With ωB97M-V//r2SCAN+rVV10 with a CCSD(T) cluster correction, we obtain for the reaction O-AlCl2* + H2O + H2O → O-AlCl(OH)* + HCl + H2O (co-reactant's ligand exchange; following O-H* + AlCl3 → O-AlCl2* + HCl; the grafted Al is bonded to one O and one OH of the surface) on α-cristobalite SiO2(101) with 4.9 single silanols per nm² (1.63 nm² cell) (remark: r2SCAN+rVV10 missed its lab check on barriers; a lower path may exist; the saddle covers only part of the step) an activation barrier relative to the adsorbed state of 1.50 eV, a transition-state energy relative to the separated reactants of 0.02 eV, a ΔE‡_rev (adsorbed products) of 0.54 eV and an overall reaction barrier, maximum energy rise from any state to a subsequent state, including product desorption of 1.59 eV.
Calculations on the ligand transfer F* + SiCl2(CH3)2 → Cl* + SiFCl(CH3)2, which hands Cl to a top Zn atom (originally bonded to 4 F and 1 O) on fluorinated wurtzite ZnO(10-10), with 11.9 F per nm² (1.34 nm² cell) with rev-vdW-DF2//r2SCAN+rVV10 (remark: r2SCAN+rVV10 missed its lab check on barriers; a higher saddle may lie on the way; the surface is metastable, as it has a lower form) yield an activation barrier relative to the adsorbed state of 0.55 eV, a transition-state energy relative to the separated reactants of 0.07 eV, a barrier for the reverse step, starting from the adsorbed products of 1.38 eV and an overall activation energy with desorption included, taken as the largest climb from any state to a later one of 0.55 eV.
Calculations on the reaction Cl* + GeH4 → H* + GeH3Cl on Si(100)-(2×1), with one Cl on each dimer atom (1.18 nm² cell) with ωB97M-V//r2SCAN+rVV10 (remark: r2SCAN+rVV10 missed its lab check on barriers) yield an activation energy from the adsorbed state of 1.70 eV and a transition-state energy relative to the separated reactants of 1.54 eV.
With r2SCAN+rVV10, we obtain for the etch step (*N)3SiF + HF(g) + H2O(g) → (*N)2SiF2 + *NH + H2O(g) (HF breaking the Si-N back bond, with H2O as the proton's relay) on amorphous Si3N4 with 4.3 NH2 and 4.3 NH per nm² (at a site where one Si atom starts bonded to F at 1.59, N at 1.73, N at 1.76, N at 1.78 Å, 1.16 nm² cell) (remark: this method missed its lab check on barriers; its edge-sharing tetrahedra may be unusually reactive; one patch of a glass that a learned potential made; one site of one small amorphous model; the surface is metastable, as it has a lower form) an activation barrier relative to the adsorbed state of 1.23 eV and a transition-state energy relative to the separated reactants of -0.31 eV.
With r2SCAN+rVV10, we obtain for the reaction O-H* + Ru(EtCp)(dmpd) → O-Ru(EtCp)* + Hdmpd (Ru(EtCp)(dmpd) = (2,4-dimethylpentadienyl)(ethylcyclopentadienyl)ruthenium) on OH-terminated amorphous Al2O3 (7.2 OH nm⁻²) (simulation cell cross-section 1.11 nm²) (remark: this method missed its lab check on barriers; crowded by its periodic images; one patch of a glass that a learned potential made; the slab has a lower form) an activation energy from the adsorbed state of 1.27 eV and a transition-state energy relative to the separated reactants of 0.03 eV.
Calculations on the reaction GeH2* → GeH* + H* (decomposition of an adsorbed fragment; the group's H moves to a surface Ge atom that is bonded to its site) bridging neighbouring atoms of two dimers in one row (Si and Si) on otherwise clean Si0.5Ge0.5(001)-(2×1) coherently strained to Si (−2.0% strain) (periodic surface cell, 2.36 nm²) with HSE06-D3(BJ)//r2SCAN+rVV10 (remark: r2SCAN+rVV10 missed its lab check on barriers; a state with two lone dangling bonds may have a lower, spin-polarized form; one random arrangement of the alloy) yield a forward reaction barrier, E_a,fwd of 0.94 eV.
With rev-vdW-DF2//r2SCAN+rVV10, we obtain for the reaction Mo(MeCp)(CO)2(NO) → O* + C8H7MoNO2* (Mo(MeCp)(CO)2(NO) = dicarbonyl(methylcyclopentadienyl)(nitrosyl)molybdenum) on pristine Mo(110) (simulation cell cross-section 1.12 nm²) (remark: r2SCAN+rVV10 missed its lab check on barriers; the adsorbed molecule has a nearly broken bond) an activation energy from the adsorbed state of 0.00 eV.
Calculations on the reaction Mo(cht)(CO)3 → C10H7MoO3* + H* (by C-H scission, with the H going to the surface's N; Mo(cht)(CO)3 = tricarbonyl(cycloheptatriene)molybdenum) on bare TiN(100) (1.16 nm² cell) with optB88-vdW//r2SCAN+rVV10 (remark: r2SCAN+rVV10 missed its lab check on barriers; the adsorbed molecule has a nearly broken bond) yield an activation energy from the adsorbed state of 1.88 eV.
Calculations on the ligand transfer F* + HI → I* + HF, which hands I to a top Hf atom (originally bonded to 5 F and 1 O) on amorphous HfO2 with 6.7×10¹⁴ F atoms/cm² (1.19 nm^2 surface supercell) with HSE06-D3(BJ)//r2SCAN+rVV10 (remark: r2SCAN+rVV10 missed its lab check on barriers; one patch of a glass that a learned potential made; the barrier may be largely the molecule's release from another site; the products lie above the transition state; the saddle covers only part of the step; the surface is metastable, as it has a lower form) yield an activation barrier relative to the adsorbed state of 0.77 eV, a transition-state energy relative to the separated reactants of 0.06 eV and an overall activation energy with desorption included, taken as the largest climb from any state to a later one of 0.77 eV.
Calculations on the reaction Ge2H6 → GeH2(GeH3)* + H* on Ge(100)-(2×1), with one H on each dimer atom (1.28 nm² cell) with HSE06-D3(BJ)//r2SCAN+rVV10 (remark: r2SCAN+rVV10 missed its lab check on barriers) yield an activation energy from the adsorbed state of 2.02 eV and a transition-state energy relative to the separated reactants of 1.45 eV.
With rev-vdW-DF2//r2SCAN+rVV10, we obtain for the reaction MoCl5 → MoCl4* + Cl* at a full inhibitor layer of bis(dimethylamino)dimethylsilane (bound by SiMe2(NMe2)2 → SiC6H17N2* + ½ H2; 1.2 per nm²), less one molecule per cell, on pristine Pt(111) (simulation cell cross-section 1.67 nm²) (remark: not checked against measurements; its electronic state is in doubt) an activation energy from the adsorbed state of 0.25 eV.